Calculated properties

Calculations on GeZrO$_4$ (space group P$\bar{4}$m2) with PBEsol yield a heat of formation of -2.38 eV atom⁻¹.

With PBE, we obtain for Pt4GeSi3 (space group R3m) a heat of formation of -0.48 eV atom⁻¹.

Calculations on ordered Mg$_{0.5}$Zn$_{0.5}$F$_2$ (space group P$\bar{4}$2$_1$m) with SevenNet-0+D3(BJ) (machine-learned potential) yield a heat of formation of -2.91 eV atom⁻¹.

Calculations on ZrNiGeSi (space group Pm) with PW91 (remark: doubtful: it includes the strain energy of another functional's geometry) yield a heat of formation of -0.37 eV atom⁻¹.

With r2SCAN+rVV10, we obtain for Ag₆AlBi (space group Pmm2) (remark: doubtful: it includes the strain energy of another functional's geometry) a heat of formation of 0.06 eV atom⁻¹.

With PBEsol, we obtain for hexagonal Rb3Bi (space group P63/mmc) a heat of formation of -0.27 eV atom⁻¹.

With r2SCAN, we obtain for Li$_2$AgAu (space group Fm$\bar{3}$m) a heat of formation of -0.38 eV atom⁻¹.

Calculations on Cd2SSe (space group P3m1) (P3m1 order with 12% unlike pairs) with PBEsol yield a heat of formation of -0.58 eV atom⁻¹.

With r2SCAN, we obtain for SrSnO3 (space group Imma) a heat of formation of -2.51 eV atom⁻¹.

Calculations on YSc$_3$InN$_5$ (space group I4mm) with MACE-MPA-0 (machine-learned potential) yield a heat of formation of -1.41 eV atom⁻¹.

With r2SCAN, we obtain for NaGeI$_3$ (space group Pm$\bar{3}$m) a heat of formation of -0.75 eV atom⁻¹.

With PBE+U, we obtain for GdPr$_2$Ni$_6$Zn$_9$ (space group P6/mmm) a heat of formation of -0.37 eV atom⁻¹.

Calculations on AuBiTe$_2$ (space group P3m1) with PBEsol yield a heat of formation of 0.06 eV atom⁻¹.

With PBE+D3(BJ), we obtain for ordered Cd$_{0.5}$Mg$_{0.25}$Zn$_{0.25}$Te (space group P222$_1$) (remark: doubtful: it includes the strain energy of another functional's geometry) a heat of formation of -0.45 eV atom⁻¹.

With PBE+D3(BJ), we obtain for CuBiSbCl (space group P3m1) a heat of formation of -0.12 eV atom⁻¹.

Calculations on AgSb$_2$Au (space group Cmmm) with PBE yield a heat of formation of 0.24 eV atom⁻¹.